DFT results

1. monoclinic ordered PdGe0.25Si0.75 [Pm, monoclinic]: DFT (PBEsol) formation enthalpy -0.60 eV atom⁻¹
2. tetragonal LiScO2 [P4_12_12, tetragonal]: DFT-LDA formation enthalpy -3.13 eV atom⁻¹
3. trigonal In2B2N3P [P3m1, trigonal]: PET-MAD-S 1.6 (machine-learned potential) (remark: doubtful: it includes the strain energy of another functional's geometry) formation enthalpy 0.30 eV atom⁻¹
4. trigonal Si3CSn2 [P3m1, trigonal]: DFT (PBEsol) formation enthalpy 0.61 eV atom⁻¹
5. tetragonal BaNi2As2: DFT (PBE) formation enthalpy -0.68 eV atom⁻¹
6. trigonal MgCd2ZnSe4 [P3m1, trigonal]: DFT (PBEsol) formation enthalpy -0.73 eV atom⁻¹
7. cubic LiInFe4O8 [F-43m, cubic]: DFT (PBEsol) (remark: not the ground state) formation enthalpy -1.33 eV atom⁻¹
8. SnGe6Si [P3m1]: PET-OMat-S (machine-learned potential) formation enthalpy 0.04 eV atom⁻¹
9. cubic GeS [F-43m, cubic]: rev-vdW-DF2 formation enthalpy -0.03 eV atom⁻¹ [measured: GeS (Pnma): formation enthalpy -69 kJ/mol (298 K)]
10. Sn2GeTe4Se2, sheet: r2SCAN meta-GGA formation enthalpy -0.10 eV atom⁻¹
11. cubic Sc3YN [Pm-3m, cubic]: DFT-LDA formation enthalpy -0.83 eV atom⁻¹
12. trigonal Ag2CdGeO4 [P-3m1, trigonal]: PBE+D3 (remark: doubtful: it includes the strain energy of another functional's geometry) formation enthalpy -0.70 eV atom⁻¹
13. orthorhombic TaNbRu5Pt [Pmm2, orthorhombic]: PET-OMat-S (machine-learned potential) formation enthalpy -0.28 eV atom⁻¹
14. tetragonal V2O5 [I4/mmm, tetragonal]: MS2 (remark: doubtful: it includes the strain energy of another functional's geometry) formation enthalpy -2.16 eV atom⁻¹ [measured: V2O5 (Pmmn): formation enthalpy -370.6 kcal/mol (298.15 K)]
15. monoclinic RuPt2Te6 [C2/m, monoclinic]: vdW-DF-C09 formation enthalpy -0.17 eV atom⁻¹
16. tetragonal Bi2Cd [I4/mmm, tetragonal]: PBE+D3(BJ) formation enthalpy 0.10 eV atom⁻¹
17. monoclinic ordered Al0.25Ga0.75N [Cm, monoclinic]: DFT (PBE) (remark: doubtful: it includes the strain energy of another functional's geometry) formation enthalpy -0.58 eV atom⁻¹
18. GdRuNiSi2 [I-4m2]: SevenNet-l3i5 (machine-learned potential) formation enthalpy -0.87 eV atom⁻¹
19. orthorhombic VFe6Co5 [Cmmm, orthorhombic]: optB88-vdW (remark: doubtful: it includes the strain energy of another functional's geometry) formation enthalpy -0.03 eV atom⁻¹
20. monoclinic HfTaN2 [C2, monoclinic]: SCAN (remark: doubtful: it includes the strain energy of another functional's geometry) formation enthalpy -1.47 eV atom⁻¹
21. tetragonal SnZrO3 [P4mm, tetragonal]: r2SCAN meta-GGA formation enthalpy -2.64 eV atom⁻¹
22. tetragonal SrPbNb2O6 [P4/mmm, tetragonal]: DFT (PBE) (remark: doubtful: it includes the strain energy of another functional's geometry) formation enthalpy -2.34 eV atom⁻¹
23. rhombohedral CaTi4O8 [R-3m, rhombohedral]: MACE-MPA-0 (machine-learned potential) formation enthalpy -3.13 eV atom⁻¹
24. MnFe2Co [Imm2]: r2SCAN meta-GGA (remark: doubtful: it includes the strain energy of another functional's geometry) formation enthalpy 0.01 eV atom⁻¹